Calculated properties

With MACE-MPA-0 (machine-learned potential), we obtain for a Co dopant on a Ti site in D019 Ti$_3$In (on 1 of 18 sublattice sites) an energy of substitution of 0.38 eV.
With PBEsol+D3(BJ), we obtain for Se substituting for O in α-PbO2-type GeO2 (Pbcn) (1 in 16) (remark: doubtful: it includes the strain energy of another functional's geometry) an energy of substitution of 6.14 eV.